Calculated properties

Crystal & Space group & lab value & Method & Result \\
\hline
La6Ru2Ga & C2/m & - & r2SCAN & electrons per atom (filled shells, Ga 4s) 1.3; band centre from the Fermi level (filled shells, Ga 4s) -5.77 eV; electrons per atom (filled shells, Ga 4p) 2.2; band centre from the Fermi level (filled shells, Ga 4p) -1.21 eV \\
Sr$_{2}$YNbO$_{6}$ & C2/m & - & r2SCAN & elastic constant (C46) -6.3 GPa \\
K$_{3}$WOS$_{3}$Cl & Pca2$_{1}$ & - & r2SCAN+rVV10 & energy above hull 0.0 meV/atom; cohesive energy 4.38 eV/atom; density 3.16 g/cm³; formation energy with spin-orbit coupling -1.650 eV/atom \\
Cs$_{3}$RbRu$_{2}$O$_{8}$ & P-3m1 & - & r2SCAN & volume 22.1 Å³/atom \\
Cu4Zn3 & R-3 & - & r2SCAN & interband ε2 (3 eV) 8.7; interband ε2 (5 eV) 5.5 \\
Hf$_{3}$O$_{3}$N$_{2}$ & Cm & - & r2SCAN shifted to the HSE06 gap & onset of direct absorption at 1 per μm 4.64 eV; calculated onset above band gap 0.21 eV; onset of direct absorption at 10 per μm 4.68 eV; direct absorption at 589 nm 0.00 per μm; efficiency of an ideal solar cell 0.5 μm thick by direct absorption 0.0 % \\
C$_{14}$H$_{12}$O$_{6}$S$_{3}$ & C2/c & - & r2SCAN+rVV10 & hole mass (along c) 0.84 m_e \\
V$_{3}$Ir$_{4}$Al$_{8}$ & Pm-3m & - & r2SCAN & formation energy -0.80 eV/atom \\
Fe2Si & P-62m & Fe2Si (phase not stated): density = 7 g/cm³ & r2SCAN & density 6.71 g/cm³ \\
Rb$_{2}$KSnBr$_{5}$ & Cmc2$_{1}$ & - & r2SCAN+rVV10 & field gradient Vzz (K) 1.40 ×10²¹ V/m²; field gradient's asymmetry (K) 0.51; quadrupole coupling size (K) 2.04 MHz; highest NQR line (K) 1.06 MHz; field gradient Vzz (Sn) 5.66 ×10²¹ V/m²; field gradient's asymmetry (Sn) 0.51 \\
Na$_{3}$BiSc$_{2}$Se$_{6}$ & C2/m & - & r2SCAN & mean Bader basin volume (Na) 9.7 Å³; mean Bader basin volume (Bi) 22.6 Å³; mean Bader basin volume (Sc) 11.0 Å³; mean Bader basin volume (Se) 36.4 Å³ \\
C$_{16}$H$_{17}$NO & P2$_{1}$ & - & r2SCAN+rVV10 & calculated least direct gap 4.02 eV \\